Simulation summary

crystal & case & theory & result \\
\hline
encounter complex in the gas-phase silyl-transfer reaction between Al(CH$_{3}$)$_{2}$Cl and SiH$_{2}$Cl$_{2}$ yielding Al(SiHCl$_{2}$)(CH$_{3}$)$_{2}$ and HCl & singlet & ωB97X-D3(BJ) & Al-Cl distance (bond that the reaction breaks) 2.15 Å; Al-Cl Mayer bond order (bond that the reaction breaks) 0.99; H-Si distance (bond that the reaction breaks) 1.46 Å; H-Si Mayer bond order (bond that the reaction breaks) 0.95; Al-Si distance (bond that the reaction forms) 3.54 Å; Al-Si Mayer bond order (bond that the reaction forms) 0.00 \\
the product complex of the gas-phase ligand exchange RhCl3 + Al(C2H5)3 → Rh(C2H5)Cl2 + Al(C2H5)2Cl & singlet & ωB97X-D3(BJ) & Al-Cl distance (bond that the reaction forms) 2.14 Å; Al-Cl Mayer bond order (bond that the reaction forms) 0.96 \\
ligand-exchange intermediate for ScCl$_{3}$(g) + Al(CH$_{3}$)$_{3}$(g) → Sc(CH$_{3}$)Cl$_{2}$(g) + Al(CH$_{3}$)$_{2}$Cl(g) & singlet, with both the old and the new bonds & ωB97X-D3(BJ) & Al-Cl distance (bond that the reaction forms) 2.35 Å; Al-Cl Mayer bond order (bond that the reaction forms) 0.50 \\
MoOCl$_{4}$ + AlI$_{3}$ → MoOCl$_{3}$I + AlClI$_{2}$ ligand-exchange transition state in the gas phase & singlet path & ωB97X-D3(BJ) & Al-Cl distance (forming bond) 2.13 Å; Al-Cl Mayer bond order (forming bond) 1.06 \\
the transition state of the gas-phase ligand exchange SiCl4 + AlI3 → SiCl3I + AlClI2 & singlet path & ωB97X-D3(BJ) & Al-Cl distance (forming bond) 2.26 Å; Al-Cl Mayer bond order (forming bond) 0.70 \\
complex of RhH(PF3)2 with AlH2Cl formed when RhCl(PF3)2 and AlH3 exchange ligands in the gas phase & spin singlet & ωB97X-D3(BJ) & Al-Cl distance (bond that the reaction forms) 2.10 Å; Al-Cl Mayer bond order (bond that the reaction forms) 1.16 \\
ligand-exchange intermediate for NbCl$_{5}$(g) + AlI$_{3}$(g) → NbCl$_{4}$I(g) + AlClI$_{2}$(g) & singlet, with both the old and the new bonds & ωB97X-D3(BJ) & Al-Cl distance (bond that the reaction forms) 2.23 Å; Al-Cl Mayer bond order (bond that the reaction forms) 0.74 \\
gaseous AlCl2Br & name: bromodichloroaluminium & ωB97X-D3(BJ) & Al-Cl distance (center to ligand) 2.067 Å; Al-Br distance 2.217 Å; Br-Al-Cl angle 120 degrees; Cl-Al-Cl angle 120 degrees \\